Simulation summary

Al2Te5 [I4/m] | r2SCAN+D4 | highest zone-center phonon frequency of the computed cell: 350.0 cm-1
CuTi2SbP2 [Pmm2] | PET-OMAD-S (machine-learned potential) | highest zone-center phonon frequency of the computed cell: 334.9 cm-1 | E_mix (ref. CuTi2Sb3 and CuTi2P3, both P-4m2): 78.95 meV/atom